Calculated properties

La4Zn3O9 (Pnma) / r2SCAN meta-GGA / electron effective mass m_e* along the a direction 0.63 m_0 / m_e* along c 0.67 m_0 / b-axis electron effective mass 13 m_0
full-Heusler SnHfNi₂ / r2SCAN meta-GGA / tin 5p occupation number per atom 3.1 / DOS-weighted average of E − E_F over occupied Sn 5p states -4.16 eV
Al₂RhTi₃C (Fd-3m, no. 227) / r2SCAN meta-GGA / V_zz at the Ti nucleus -5.02 ×10²¹ V/m² / asymmetry parameter of the electric field gradient at Ti 0.47 / Ti quadrupolar coupling magnitude 30.0 MHz / max. NQR freq. (Ti) 6.28 MHz / V_zz at the Rh nucleus 5.71 ×10²¹ V/m² / asymmetry parameter of the electric field gradient at Rh 0.00
Ta₆SrCs₂Cl₁₈ (R-3, no. 148) / r2SCAN+rVV10 / d_NN(Ta–Cl) 2.46 angstrom / d_NN(Sr–Cl) 2.88 angstrom / d_NN(Cs–Cl) 3.47 angstrom
ZnNiLaCa (Amm2, no. 38) / r2SCAN meta-GGA / compression modulus 43 GPa
Sr3Pt4Ga2 (C2/m) / r2SCAN meta-GGA / d_NN(Pt–Ga) 2.48 angstrom / d_NN(Sr–Pt) 3.09 angstrom
ZnCa₂Sb₂ (Ibam, no. 72) / r2SCAN+rVV10 / d_NN(Zn–Sb) 2.71 angstrom / d_NN(Ca–Zn) 3.09 angstrom
V₃Li₂SbO₈ (R-3m, no. 166) / r2SCAN+U / average electron effective mass 45.00 m_0